First-principles data

solid Ru(C5H4Me)2, molecular crystal, space group P21/c, Z = 4 in the primitive cell, hypothetical structure based on the Fe analogue by r2SCAN+rVV10//rev-vdW-DF2 (remark: the same calculation in rev-vdW-DF2 missed its lab check on differences between like compounds) -> energy of sublimation in the static-lattice approximation 99.0 kJ mol⁻¹, enthalpy change on sublimation at 298 K 94.0 kJ mol⁻¹
solid C8H20GeN2O2 (SMILES CN(C)CC[O][Ge][O]CCN(C)C), molecular solid, space group P212121, 8 formula units in the primitive cell by rev-vdW-DF2 (remark: this method missed its lab check on differences between like compounds; this functional's sublimation energies depend on the pseudopotentials) -> energy of sublimation in the static-lattice approximation 96.2 kJ mol⁻¹, sublimation enthalpy at 298 K from the static energy with a −2RT correction 91.3 kJ mol⁻¹, intermolecular cohesive energy (molecules fixed in their crystal conformation) 99.0 kJ mol⁻¹, single-molecule energy change on optimisation in vacuo from the solid-state geometry -2.8 kJ mol⁻¹
sublimation In2(mmp)2(Me)4(s) → In2(mmp)2(Me)4(g), P21/c phase, molecular solid, 2 formula units in each primitive cell by r2SCAN-D4//rev-vdW-DF2 (remark: the same calculation in rev-vdW-DF2 missed its lab check on differences between like compounds) -> energy of sublimation in the static-lattice approximation 110.2 kJ mol⁻¹, sublimation enthalpy at 298 K from the static energy with a −2RT correction 105.3 kJ mol⁻¹, D4 dispersion contribution to the static sublimation energy 73.1 kJ mol⁻¹
solid Ti(C8H14NO2)2(OiPr)2 (C8H14NO2 has SMILES CCN(CC)C(=O)C=C(C)[O-]), molecular crystal, space group P21/c, 4 formula units per primitive cell, hypothetical packing copied from the Zr analogue by r2SCAN-D4//rev-vdW-DF2 (remark: the same calculation in rev-vdW-DF2 missed its lab check on differences between like compounds) -> energy of sublimation in the static-lattice approximation 156.4 kJ mol⁻¹, sublimation enthalpy at 298 K from the static energy with a −2RT correction 151.4 kJ mol⁻¹, D4 dispersion contribution to the static sublimation energy 97.9 kJ mol⁻¹
W₂(O₂CCF₃)₄(s) → W₂(O₂CCF₃)₄(g), molecules joined by long bonds, space group P-1, 1 formula unit per primitive cell, hypothetical packing copied from the Mo analogue by rev-vdW-DF2 (remark: this method missed its lab check on differences between like compounds; this functional's sublimation energies depend on the pseudopotentials) -> energy of sublimation in the static-lattice approximation 127.4 kJ mol⁻¹, enthalpy change on sublimation at 298 K 120.6 kJ mol⁻¹, intermolecular cohesive energy (molecules fixed in their crystal conformation) 134.4 kJ mol⁻¹, single-molecule energy change on optimisation in vacuo from the solid-state geometry -7.1 kJ mol⁻¹
the sublimation Ga2(OSiMe3)2H4(s) → Ga2(OSiMe3)2H4(g), molecular crystal, space group C2/c, 2 formula units per primitive cell, hypothetical packing copied from the Al analogue by PBE0-D4//rev-vdW-DF2 (remark: the same calculation in rev-vdW-DF2 missed its lab check on differences between like compounds) -> energy of sublimation in the static-lattice approximation 94.8 kJ mol⁻¹, sublimation enthalpy at 298 K from the static energy with a −2RT correction 89.8 kJ mol⁻¹, D4 dispersion contribution to the static sublimation energy 113.2 kJ mol⁻¹
sublimation 1/2 Ga2(tBu)4(CH5N2)2(s) → GaC9H23N2(g) (CH5N2 has SMILES CN[NH-]), P21/c phase, molecular solid, 4 formula units in each primitive cell by r2SCAN-D4//rev-vdW-DF2 (remark: the same calculation in rev-vdW-DF2 missed its lab check on differences between like compounds) -> energy of sublimation in the static-lattice approximation 151.7 kJ mol⁻¹, sublimation enthalpy at 298 K from the static energy with a −2RT correction 146.8 kJ mol⁻¹
solid Rh(C15H23Si2)(cod) (C15H23Si2 has SMILES C[Si](C)(C)c1cc([Si](C)(C)C)[c-]2ccccc12), molecular crystal, space group P21/c, Z = 4 in the primitive cell, hypothetical structure based on the Co analogue by rev-vdW-DF2 (remark: this method missed its lab check on differences between like compounds; this functional's sublimation energies depend on the pseudopotentials) -> energy of sublimation in the static-lattice approximation 128.2 kJ mol⁻¹, sublimation enthalpy at 298 K from the static energy with a −2RT correction 123.3 kJ mol⁻¹, intermolecular cohesive energy (molecules fixed in their crystal conformation) 145.8 kJ mol⁻¹, single-molecule energy change on optimisation in vacuo from the solid-state geometry -17.6 kJ mol⁻¹
solid Zr(C14H20NSi2)(NMe2) (C14H20NSi2 has SMILES C[Si](C)([N-][Si](C)(C)[c-]1cccc1)[c-]1cccc1), P21/c phase, molecular solid, 4 formula units in each primitive cell by PBE0-D4//rev-vdW-DF2 (remark: the same calculation in rev-vdW-DF2 missed its lab check on differences between like compounds) -> energy of sublimation in the static-lattice approximation 103.1 kJ mol⁻¹, sublimation enthalpy at 298 K from the static energy with a −2RT correction 98.1 kJ mol⁻¹, D4 dispersion contribution to the static sublimation energy 114.3 kJ mol⁻¹
solid phase of Fe(CO)₅, C2/c phase, molecular solid, 2 formula units in each primitive cell by r2SCAN+rVV10//rev-vdW-DF2 (remark: the same calculation in rev-vdW-DF2 missed its lab check on differences between like compounds) -> energy of sublimation in the static-lattice approximation 64.6 kJ mol⁻¹, enthalpy change on sublimation at 298 K 59.7 kJ mol⁻¹
solid Ru(C9H11O)(C5H5) (C9H11O has SMILES CCCC([O-])=C1C=CC=C1), molecular crystal, space group P212121, 4 formula units per primitive cell, hypothetical packing copied from the Fe analogue by r2SCAN+rVV10//rev-vdW-DF2 (remark: the same calculation in rev-vdW-DF2 missed its lab check on differences between like compounds) -> energy of sublimation in the static-lattice approximation 122.5 kJ mol⁻¹, sublimation enthalpy at 298 K from the static energy with a −2RT correction 117.6 kJ mol⁻¹
solid Ru(C14H20Si2) (C14H20Si2 has SMILES C[Si](C)(c1ccc[cH-]1)[Si](C)(C)[c-]1cccc1), molecular crystal, space group P21/c, 4 formula units per primitive cell, hypothetical packing copied from the Os analogue by r2SCAN-D4//rev-vdW-DF2 (remark: the same calculation in rev-vdW-DF2 missed its lab check on differences between like compounds) -> energy of sublimation in the static-lattice approximation 104.3 kJ mol⁻¹, sublimation enthalpy at 298 K from the static energy with a −2RT correction 99.3 kJ mol⁻¹, D4 dispersion contribution to the static sublimation energy 70.1 kJ mol⁻¹
sublimation Zn2(S2CNEt2)2(Et)2(s) → Zn2(S2CNEt2)2(Et)2(g), P21/c phase, molecular solid, 2 formula units in each primitive cell by PBE0-D4//rev-vdW-DF2 (remark: the same calculation in rev-vdW-DF2 missed its lab check on differences between like compounds) -> energy of sublimation in the static-lattice approximation 150.0 kJ mol⁻¹, enthalpy change on sublimation at 298 K 147.2 kJ mol⁻¹, D4 dispersion contribution to the static sublimation energy 153.3 kJ mol⁻¹
the sublimation 1/4 Cu4(hmds)4(s) → CuC6H18NSi2(g), molecular crystal, space group P2/c, 2 formula units per primitive cell by PBE0-D4//rev-vdW-DF2 (remark: the same calculation in rev-vdW-DF2 missed its lab check on differences between like compounds) -> energy of sublimation in the static-lattice approximation 282.9 kJ mol⁻¹, sublimation enthalpy at 298 K from the static energy with a −2RT correction 277.9 kJ mol⁻¹
Ir₄F₂₀(s) → Ir₄F₂₀(g), molecular crystal, space group P21/c, Z = 2 in the primitive cell, hypothetical structure based on the Rh analogue by r2SCAN+rVV10//rev-vdW-DF2 (remark: the same calculation in rev-vdW-DF2 missed its lab check on differences between like compounds) -> energy of sublimation in the static-lattice approximation 161.3 kJ mol⁻¹, enthalpy change on sublimation at 298 K 156.4 kJ mol⁻¹
the sublimation 1/2 Al2(C3H7S)6(s) → AlC9H21S3(g) (C3H7S has SMILES CC(C)[S-]), molecular crystal, space group P-1, 1 formula unit per primitive cell, an ordered model of a disordered crystal by PBE0-D4//rev-vdW-DF2 (remark: the same calculation in rev-vdW-DF2 missed its lab check on differences between like compounds) -> energy of sublimation in the static-lattice approximation 171.3 kJ mol⁻¹, sublimation enthalpy at 298 K from the static energy with a −2RT correction 166.3 kJ mol⁻¹
solid Fe(C6H5O)(C5H5) (C6H5O has SMILES [O-]C=C1C=CC=C1), molecular crystal, space group P212121, 4 formula units per primitive cell by PBE0-D4//rev-vdW-DF2 (remark: the same calculation in rev-vdW-DF2 missed its lab check on differences between like compounds) -> energy of sublimation in the static-lattice approximation 88.3 kJ mol⁻¹, enthalpy change on sublimation at 298 K 82.1 kJ mol⁻¹, D4 dispersion contribution to the static sublimation energy 85.3 kJ mol⁻¹
solid Zr(C11H23N2)(C5Me5)(Me)2 (C11H23N2 has SMILES CCN=C([N-]C(C)(C)C)C(C)(C)C), type: molecular crystal, space group: P21/c, Z (primitive): 4, model: ordered (actual crystal disordered) by PBE0-D4//rev-vdW-DF2 (remark: the same calculation in rev-vdW-DF2 missed its lab check on differences between like compounds) -> energy of sublimation in the static-lattice approximation 107.7 kJ mol⁻¹, sublimation enthalpy at 298 K from the static energy with a −2RT correction 102.8 kJ mol⁻¹, D4 dispersion contribution to the static sublimation energy 125.3 kJ mol⁻¹
solid Ga(C9H15N2)(Me)2 (C9H15N2 has SMILES CC(C)(C)NCc1ccc[n-]1), molecular crystal, space group P21/c, Z = 4 in the primitive cell, hypothetical structure based on the Al analogue by r2SCAN-D4//rev-vdW-DF2 (remark: the same calculation in rev-vdW-DF2 missed its lab check on differences between like compounds) -> energy of sublimation in the static-lattice approximation 111.5 kJ mol⁻¹, sublimation enthalpy at 298 K from the static energy with a −2RT correction 106.6 kJ mol⁻¹, D4 dispersion contribution to the static sublimation energy 58.8 kJ mol⁻¹
solid Mo(C10H16Si)(CO)3 (C10H16Si has SMILES Cc1ccc([Si](C)(C)C)cc1), molecular crystal, space group P21/c, Z = 4 in the primitive cell, hypothetical structure based on the Cr analogue by rev-vdW-DF2 (remark: this method missed its lab check on differences between like compounds; this functional's sublimation energies depend on the pseudopotentials) -> energy of sublimation in the static-lattice approximation 122.9 kJ mol⁻¹, sublimation enthalpy at 298 K from the static energy with a −2RT correction 118.0 kJ mol⁻¹, intermolecular cohesive energy (molecules fixed in their crystal conformation) 126.8 kJ mol⁻¹, single-molecule energy change on optimisation in vacuo from the solid-state geometry -3.9 kJ mol⁻¹
solid Ru(C12H13)(C5H5) (C12H13 has SMILES C1=CC(CCc2ccc[cH-]2)=CC1), hypothetical molecular solid isotypic with the iron analogue, ordered approximant of a disordered crystal, P21/c, Z(primitive) = 4 by rev-vdW-DF2 (remark: this method missed its lab check on differences between like compounds; this functional's sublimation energies depend on the pseudopotentials) -> energy of sublimation in the static-lattice approximation 130.3 kJ mol⁻¹, sublimation enthalpy at 298 K from the static energy with a −2RT correction 125.4 kJ mol⁻¹, intermolecular cohesive energy (molecules fixed in their crystal conformation) 133.6 kJ mol⁻¹, single-molecule energy change on optimisation in vacuo from the solid-state geometry -3.3 kJ mol⁻¹
Ga₂I₆(s) → Ga₂I₆(g), P21/c phase, molecular solid, 2 formula units in each primitive cell by PBE0-D4//rev-vdW-DF2 (remark: the same calculation in rev-vdW-DF2 missed its lab check on differences between like compounds) -> energy of sublimation in the static-lattice approximation 158.6 kJ mol⁻¹, enthalpy change on sublimation at 298 K 153.6 kJ mol⁻¹, D4 dispersion contribution to the static sublimation energy 166.3 kJ mol⁻¹
sublimation Cu4(C3H5O2)4(s) → Cu4(C3H5O2)4(g) (C3H5O2 has SMILES CCC(=O)[O-]), type: molecular crystal, space group: P-1, Z (primitive): 2, model: ordered (actual crystal disordered) by r2SCAN+rVV10//rev-vdW-DF2 (remark: the same calculation in rev-vdW-DF2 missed its lab check on differences between like compounds; the crystal's bond lengths may be wrong, to judge by measurements) -> energy of sublimation in the static-lattice approximation 212.6 kJ mol⁻¹, sublimation enthalpy at 298 K from the static energy with a −2RT correction 207.6 kJ mol⁻¹
solid phase of Sc(C₅H₅)₃, molecular crystal, space group P212121, 4 formula units per primitive cell, hypothetical packing copied from the Yb analogue by PBE0-D4//rev-vdW-DF2 (remark: the same calculation in rev-vdW-DF2 missed its lab check on differences between like compounds) -> energy of sublimation in the static-lattice approximation 103.0 kJ mol⁻¹, enthalpy change on sublimation at 298 K 97.6 kJ mol⁻¹, D4 dispersion contribution to the static sublimation energy 104.8 kJ mol⁻¹